Calculated properties

[PET-MAD-S 1.6 (machine-learned potential)] Nb2WMo2 (C2/m), (100) surface, 19.5 Å film: surface energy = 2.69 J m⁻²
[DFT-PBEsol] HfTaSi2 (R-3m), neutral Ta-on-Hf antisite, 28-atom cell: average displacement of first-nearest-neighbor atoms away from the defect site = -0.056 Å, displacement d_max of the most displaced host atom = 0.066 Å
[DFT-PBEsol] zincblende germanium carbide (F-43m), P-for-C substitution, dopant: P, 12.5%: calculated largest gap near E_F = 0.277 eV, calculated E_LUMO − E_HOMO = 0.000 eV
[DFT-PBEsol] ordered Sc₀.₅In₀.₅N (P4/mmm), (110)-oriented surface, 4.6 Å slab: electron affinity χ = 3.81 eV
[RPBE] ordered Hf₀.₅Zr₀.₅O₂ (I4₁/a), (110)-oriented surface, 5.4 Å slab: ionisation energy = 5.01 eV
[DFT-PBEsol] CuCrSe2 (R3m), (11-20) surface, 7.4 Å film: D(E) averaged from about 0.2 eV below to about 0.2 eV above E_F = 0.242 states/eV per atom, spin polarisation near the Fermi level = 99.83 %, highest spin magnetic moment among all atomic sites = 3.102 Bohr magnetons
[PBE+D3(BJ)] ordered W₀.₂₅Mo₀.₇₅Se₂ (Pmm2), Bi-for-Mo substitution (site 2 of 3), on 1 of 6 sublattice sites: lattice constant a = 3.370 Å, b lattice parameter = 12.60 Å, c-axis length = 5.868 Å, mean distance between the dopant and its 6 nearest neighbours = 2.763 Å, change in cell volume per atom = 4.985 %
[DFT (LDA)] RhPt (P4/mmm), (110) surface, 5.8 Å film (remark: doubtful: it includes the strain energy of another functional's geometry): surface energy = 2.69 J m⁻²
[WC] InC (P63/mmc), (0001) surface, 7.5 Å film: surface energy = 0.63 J m⁻²
[DFT-PBEsol] WSiC2 (P3m1): D(E) averaged from about 0.2 eV below to about 0.2 eV above E_F = 0.271 states/eV per atom, average Fermi velocity = 4.603 10⁵ m/s
[rSCAN] MoSeTe (P6₃mc): harmonic mean of the directional hole effective masses = 1.019 m_0
[DFT-PBEsol] SrBa₂Si₆ (C2/m): incompressibility = 57 GPa